Calculated properties

Compound; System; Functional; Remark; Piezoelectric constant d33 [pm/V]; Piezoelectric constant d31 [pm/V]; Piezoelectric constant d32 [pm/V]; Piezoelectric constant d15 [pm/V]; Piezoelectric constant d24 [pm/V]; Piezoelectric constant d33,f of a clamped film (along c) [pm/V]
polar Pca2₁ phase of ZrO2 with 6.25 cat.% Tb and compensating vacancies on 1.56% of O sites; stress-free, one quasi-random Zr30Tb2O63 cell, single domain, axis 1 the long one and 3 along the polarization as counted from fluorite; HSE; not checked against measurements; -0.7; -2.0; -2.9; -1.5; 9.6; -2.27